O vacancy near the interface of a-Al2O3 on ML WSe2, 1.7 Å into the amorphous Al2O3 from interface 1 by HSE06+D3(BJ) (remark: one site in one model; one charge is only metastable; this method missed its lab check) => transition level above valence band of monolayer WSe2 (+1/0) -0.08 eV